Calculated properties

When the (010) surface of ordered Hf0.5Ti0.5Si2 in Amm2, orthorhombic (7.2 Å thick film) is calculated with PBE, the surface energy per unit area is 1.9 J/m2.